DFT results

When the (110) surface of Mg2AgZn (space group Fm-3m) (14.1 Å film) is calculated with r2SCAN meta-GGA, the electronic density of states near the Fermi level (within about 0.2 eV) is 0.313 states/eV per atom.
When Ga_Zn in NaZnSb (space group P4/nmm) (1 in 8) is calculated with r2SCAN meta-GGA, the length of lattice vector a is 4.481 Å, the c is 7.340 Å, the mean distance between the dopant and its 4 nearest neighbours is 2.775 Å and the relative change in volume per atom is 1.570 %.
When the (110) surface of chalcopyrite ZnGeP2 (space group I-42d) (3.8 Å film) is calculated with MACE-MPA-0 (machine-learned potential), the γ_surf is 0.57 J/m^2.
When an atomically thin sheet of SnBiSbTe4 (space group R3m) (1 layer) is calculated with rev-vdW-DF2, the average distance from each atom to its closest neighbor is 3.092 Å, the vertical distance between the top and bottom atoms is 11.25 Å and the length of lattice vector a is 4.373 Å.
We ran DFT (PBE) on neutral Ga_i in GaF3 (space group R-3c) (32-atom cell, F-rich) (remark: doubtful: it includes the strain energy of another functional's geometry) and found that its E_f is 14.39 eV.
We ran DFT (PBEsol) on Rb2Mg8YLuSb8 (space group C2/m) and found that its average bond length from Lu to its 6 closest atoms is 3.180 Å and its average bond length from Y to its 6 closest atoms is 3.206 Å.
When the (110) surface of zinc-blende GaN (space group F-43m) (6.4 Å film) is calculated with PBE0@PBE, the calculated minimum direct band gap is 3.575 eV. As measured, bulk GaN (zinc-blende, F-43m) has a band gap of 3.27 eV (approximate value).
We ran PBE+D3(BJ) on ordered In0.5Ga0.5Te0.25Se0.75 (space group P3m1) and found that its mean atomic volume is 28.4 Å3/atom.
We ran r²SCAN+D4 on Ga3AlO6 (space group Cm) (remark: doubtful: it includes the strain energy of another functional's geometry) and found that its E_f is -2.46 eV atom⁻¹.
When the (11-20) surface plane of Cu4Al3 (space group R-3m) (4.0 Å film) is calculated with RPBE (remark: doubtful: it includes the strain energy of another functional's geometry), the γ_surf is 1.23 J/m^2.
When the (10-10) surface plane of NiAs-type CrTe (space group P6_3/mmc) (7.0 Å film) is calculated with DFT (PBE), the electronic density of states near the Fermi level (within about 0.2 eV) is 0.450 states/eV per atom, the spin polarization near EF is 22.89 % and the maximum local spin moment is 3.713 Bohr magnetons.
When neutral Ga_P (site 3 of 4) in ordered Ga0.6Al0.4P0.8As0.2 (space group Cm) (30-atom cell) is calculated with DFT (PBEsol), the average displacement of first-nearest-neighbor atoms away from the defect site is 0.083 Å and the maximum host-atom displacement is 0.129 Å.
When B1 CdO is calculated with DFT-LDA, the bulk modulus K is 184 GPa. Experiment gives it a bulk modulus of 140 GPa.
We ran DFT (PBEsol) on BaPd2NSb (space group P4mm) and found that its electronic density of states near the Fermi level (within about 0.4 eV) is 0.579 states/eV per atom.
When Zn3P2S8 (space group P-4n2) is calculated with DFT (PBEsol), the E_f is -0.49 eV atom⁻¹.
When neutral Nb_Te (next to 2 Nb and 1 W) in a sheet of WNbTe4 (36-atom cell) is calculated with DFT (PBEsol), the electronic density of states near the Fermi level (within about 0.4 eV) is 0.484 states/eV per atom.
We ran DFT (PBEsol) on the (001) surface plane of HfMoSi (space group Pnma) (12.2 Å film) and found that its γ_surf is 2.66 J/m^2.
When the (11-20) surface plane of LaYO3 (space group P3m1) (7.6 Å film) is calculated with PBE0@PBE, the E_vac − E_CBM is 0.76 eV.
We ran PBE+D3(BJ) on As_S (next to 3 Ta) in TaWS4 (space group P-6m2) (1 in 16) and found that its length of lattice vector a is 3.219 Å, its c is 12.14 Å, its mean distance between the dopant and its 3 nearest neighbours is 2.638 Å and its relative change in volume per atom is 0.403 %.
We ran DFT (PBEsol) on Sb_Se (site 1 of 2) in LiGaSe2 (space group Pna2_1) (1 in 16) and found that its substitutional energy is 2.35 eV.
When the (010) surface plane of ordered TiSi0.5Ge0.5 (space group C2/m) (7.3 Å film) is calculated with DFT (PBEsol), the average distance from each atom to its closest neighbor is 2.613 Å, the separation of the film's two opposite outermost atomic planes is 5.610 Å and the minimum atomic pair distance r_min is 2.562 Å.
We ran DFT (PBE) on ordered K4Sb0.5P2.5 (space group Amm2) and found that its mass density is 2.147 g/cm3, its average distance from each atom to its closest neighbor is 2.941 Å, its length of lattice vector a is 15.36 Å, its unit-cell parameter b is 5.045 Å, its c is 11.76 Å and its ⟨dNN⟩ for Sb is 2.526 Å.
We ran r2SCAN meta-GGA on neutral H_i in ordered YTa0.5Nb0.5O4 (space group C2) (24-atom cell) and found that its maximum host-atom displacement is 0.274 Å.
We ran DFT-LDA on the (001) surface plane of Te (space group Pm-3m) (9.6 Å film) (remark: doubtful) and found that its electronic density of states near the Fermi level (within about 0.2 eV) is 0.681 states/eV per atom.
When the (101) surface plane of CuO (space group P4_2/mmc) (5.1 Å film) is calculated with DFT (PBE), the electronic density of states near the Fermi level (within about 0.2 eV) is 0.676 states/eV per atom.
We ran DFT (PBE) on the (010) surface plane of TiIrSi2 (space group Pmc2_1) (9.3 Å film) (remark: doubtful: it includes the strain energy of another functional's geometry) and found that its γ_surf is 1.60 J/m^2.
When Pb2ZrTiO6 (space group P4mm) is calculated with DFT (PBEsol), the length of lattice vector a is 5.629 Å, the c is 4.272 Å, the mass density is 7.966 g/cm3, the average distance from each atom to its closest neighbor is 2.035 Å and the average bond length from Pb to its 8 closest atoms is 2.689 Å.
When neutral S_In in ordered In0.25Ga0.75Se0.5S0.5 (space group P3m1) (32-atom cell) is calculated with PBEsol+D3(BJ), the net spin magnetisation per cell is 1 Bohr magnetons and the maximum local spin moment is 0.323 Bohr magnetons.
We ran HSE06 hybrid DFT on the (11-20) surface plane of TlAlPAs (space group P3m1) (10.3 Å film) and found that its E_vac − E_CBM is 4.10 eV.
When WP2 (space group C2/m) is calculated with DFT (PBE), the electronic density of states near the Fermi level (within about 0.2 eV) is 0.296 states/eV per atom.
We ran revTPSS on the (100) surface plane of TiNiGe (space group Pnma) (12.2 Å film) and found that its work function is 2.76 eV.
We ran DFT (PBE) on Ni6CuIn2Au3 (space group Pmm2) (remark: doubtful: it includes the strain energy of another functional's geometry) and found that its E_f is 0.07 eV atom⁻¹.